Compound	System	Method	Remark	Result
ZrSiS/ML BiOI	-	r²SCAN+rVV10 with HSE06 band edges	this method failed a lab check: a barrier's change between two contacts, against spectra	p-type SBH 2.027 eV
Cl in an interfacial interstitial site of the GeO<sub>2</sub>/Ge(111) heterostructure	1.79×10¹⁴/cm²	HSE06	another sort of site lies lower; a nearly equal site gives another shift; energies inside the insulator are largely the cost of charging the slab; an idealized interface; this method failed its lab check	ΔE (interstitial in Ge bulk minus main interface site) 1.52 eV; energy of the interstitial configuration at the interface, measured from the primary interface site -0.04 eV; relative total energy with the impurity replacing an interfacial O atom, main interface site as zero -0.51 eV
cubic CdS (110)/K<sub>2</sub>Pt (110) stack	-	r²SCAN+rVV10 with HSE06 band edges	-	band offset VBM(film) − VBM(substrate) -1.34 eV; band offset CBM(film) − CBM(substrate) -1.05 eV
Cr (110) on top of corundum-type Ga<sub>2</sub>O<sub>3</sub> (01−12)	-	r²SCAN+rVV10	this method failed a lab check: a work of adhesion's change between two substrates	interface separation energy 2.47 J/m2; metal–substrate work of adhesion W<sub>a</sub> (not exceeding 2σ_metal) 2.47 J/m2; angle of contact 102 deg